Calculated properties

According to DFT-r2SCAN, Au3Pt (I4/mmm, No. 139) has a calculated band gap of 0.00 eV. According to DFT-r2SCAN, Na2H4O2BrI (Pmm2, No. 25) has a calculated band gap of 4.25 eV. According to SOGGA11-X, CsAuF6 (R-3, No. 148) has a calculated band gap of 7.10 eV. According to DFT-HSE06, TaAl2 (P6/mmm) has a calculated band gap of 0.00 eV. According to DFT-HSE06, Ti4Ta4CrMo (P-1, No. 2) (under biaxial strain of -3.6% in the (001) plane) has a calculated band gap of 0.00 eV. At the DFT-r2SCAN level, AuAsS2 (P-1) shows a calculated band gap of 1.13 eV. Experiment gives Cu2O (Pn-3m) a band gap of 2.17 eV (cuprite). At the GLLB-SC level, Cu2O (Pn-3m) shows a calculated band gap of 1.09 eV. According to DFT-HSE06, Ti6IrBi (Pm-3, No. 200) (under biaxial strain of +1% in the (001) plane) has a calculated band gap of 0.00 eV.